Computed values

We ran r²SCAN on VCo2Al [P4/mmm] and found that its ρ is 6.939 g/cc, its mean nearest-neighbour distance is 2.467 Å, its cell length a is 5.710 Å, its cell parameter along the c axis is 5.748 Å and its mean bond length between the V site and its 8 nearest neighbours is 2.471 Å. We ran GGA-PBEsol on K2H4CoTe2O10 [P-1] and found that its ρ is 3.728 g/cc and its mean nearest-neighbour distance is 1.625 Å. We ran r2SCAN+rVV10 on InB2N2As [Fmm2, #42] and found that its ρ is 4.944 g/cc, its mean nearest-neighbour distance is 1.672 Å, its cell length a is 6.235 Å, its length of lattice vector b is 10.14 Å, its cell parameter along the c axis is 5.085 Å and its mean bond length between the In site and its 2 nearest neighbours is 2.203 Å. When MnNi6Ga intermetallic [P-6m2, #187] is calculated with r²SCAN, the ρ is 8.837 g/cc, the mean nearest-neighbour distance is 2.484 Å, the cell length a is 5.034 Å, the cell parameter along the c axis is 4.082 Å and the mean bond length between the Ga site and its 12 nearest neighbours is 2.517 Å. When the vanadium silver telluride V2AgTe4 [P3m1, #156] is calculated with r2SCAN+rVV10, the ρ is 6.613 g/cc, the mean nearest-neighbour distance is 2.726 Å, the cell length a is 3.762 Å, the cell parameter along the c axis is 14.75 Å and the mean bond length between the V site and its 6 nearest neighbours is 2.746 Å. We ran r²SCAN on the titanium tantalum germanide TiTaGe [I4/mmm, #139] and found that its ρ is 9.775 g/cc, its mean nearest-neighbour distance is 2.638 Å, its cell length a is 3.799 Å, its cell parameter along the c axis is 14.19 Å and its mean bond length between the Ti site and its 5 nearest neighbours is 2.699 Å. We ran r²SCAN on YAG (Y3Al5O12) [Ia-3d] and found that its ρ is 4.552 g/cc, its mean nearest-neighbour distance is 1.864 Å, its cell length a is 12.01 Å and its average Al-site bond length (first coordination sphere) is 1.846 Å. In experiments on it, the density is 4.56 g/cm³ (garnet, cubic) and a = 12.01 Å. When Ga3BAs4 [P3m1, #156] is calculated with r²SCAN, the ρ is 5.263 g/cc, the mean nearest-neighbour distance is 2.311 Å, the cell length a is 3.846 Å, the cell parameter along the c axis is 12.80 Å and the mean bond length between the B site and its 4 nearest neighbours is 2.261 Å. When Y3Co2Zn4 [P-6] is calculated with r²SCAN, the ρ is 6.562 g/cc, the mean nearest-neighbour distance is 2.666 Å, the cell length a is 6.981 Å, the cell parameter along the c axis is 3.874 Å and the average Zn-site bond length (first coordination sphere) is 2.753 Å. When Nb4Mo3Ir2 intermetallic [P-3m1, #164] is calculated with r²SCAN, the ρ is 11.83 g/cc, the mean nearest-neighbour distance is 2.752 Å, the cell length a is 4.517 Å, the cell parameter along the c axis is 8.296 Å and the mean bond length between the Ir site and its 8 nearest neighbours is 2.769 Å. When BiLa4Se2S [Fmmm, #69] is calculated with r²SCAN, the ρ is 6.627 g/cc, the mean nearest-neighbour distance is 3.052 Å, the cell length a is 8.774 Å, the length of lattice vector b is 12.44 Å, the cell parameter along the c axis is 17.53 Å and the mean bond length between the Bi site and its 6 nearest neighbours is 3.169 Å. When TaMoW2 intermetallic [Fm-3m, #225] is calculated with r²SCAN, the ρ is 16.41 g/cc, the mean nearest-neighbour distance is 2.767 Å, the cell length a is 6.390 Å and the mean bond length between the Mo site and its 8 nearest neighbours is 2.767 Å.